DFT results

Task: estimate the GGA-PBE result for LuFeGe (space group Pnma).
Answer: highest spin moment of any atom 1.650 μB

Q: What does rev-vdW-DF2 give for PtReSe4 (space group P3m1) (at 1.5 GPa)?
A: The volume per atom is 20.9 Å³ per atom.

Task: estimate the PW91 result for GaAlNSb (space group P3m1).
Answer: N(E) within ~0.2 eV of E_F 0.337 states/eV per atom

Task: estimate the LDA result for Zr2In3Al3 (space group P-4m2).
Answer: N(E) within ~0.2 eV of E_F 0.503 states/eV per atom

Q: What does GGA-PBEsol give for ordered Sn0.5Ge0.5O2 (space group I41md) (biaxially strained by +1.5% in the (001) plane) (remark: without LO-TO splitting)?
A: The top zone-centre optical mode is 770 1/cm.

Q: What does SCAN give for PdPtNi2Si4 (space group Pm) (+4.5% uniaxial strain along [010], other dimensions held)?
A: The N(E) within ~0.2 eV of E_F is 0.257 states/eV per atom.

Q: What does LDA give for bcc Sn (space group Im-3m)?
A: The N(E) within ~0.2 eV of E_F is 0.559 states/eV per atom, the average v_F is 15.14 10⁵ m/s, the second-order elastic constant C11 is 52.75 GPa, the second-order elastic constant C12 is 64.97 GPa and the second-order elastic constant C44 is 22.15 GPa.

Q: What does PBE0@PBE give for HfZrS4 (space group P-3m1) (at 1 GPa)?
A: The computed direct gap E_g,dir is 3.141 eV.

Q: What does GW (G0W0 from PBE) give for InAlS3 (space group Cm) (ε_[010] = -3%, uniaxial)?
A: The computed band gap is 1.65 eV.

Task: estimate the GGA-PBE result for wurtzite AlP.
Answer: volume per atom 20.9 Å³ per atom

Q: What does GGA-PBEsol give for WMoO6 (space group P4mm)?
A: The lowest zone-center optical phonon frequency (negative if imaginary) is -410.0 1/cm.

Task: estimate the GGA-PBE result for Mg3ScGaO6 (space group R3m) (applied [1-100]–[0001] shear of +2.25%).
Answer: average electron effective mass 0.48 mₑ